Calculated properties

Task: estimate the r2SCAN result for LuCo₄B₄ (P4₂/n) (remark: the magnetic order is undecided).
Answer: largest atomic magnetic moment 0.28 μ_B, magnetic polarization J 0.00 T, magnitude of the spin polarisation P at the Fermi energy 0.00 % and energy of the lowest non-ferromagnetic order relative to the ferromagnetic state -1 meV per magnetic atom

Q: What does r2SCAN give for interstitial He in Sc6Zr2Ta2C9 (P-1) (remark: in a cell of 19 atoms)?
A: The binding energy of an extra helium atom to the host lattice is -0.62 eV and the V(host + one He atom) − V(host) is 2.8 Å³.